Calculated properties

When an O atom (bonded to 2 In and 1 Ga; 3.82 Å from the defect) at an O vacancy holding two H (charge +2; as one H on metal and a hydroxyl; the missing O was bonded to 3 In; nearest metals In at 2.0 Å, In at 2.1 Å, In at 2.3 Å, Zn at 3.1 Å and In at 3.2 Å) in amorphous InGaZnO4 is calculated with r²SCAN (remark: not checked against measurements; a learned potential made the glass; without the cell's charged background, about 0.2 eV higher per unit of positive charge; with the core hole its sign may differ), the initial-state O 1s binding energy relative to the average for oxygen in the defect-free film is -0.09 eV and the ΔEB(O 1s, initial state) with respect to the same site in the defect-free cell is -0.29 eV.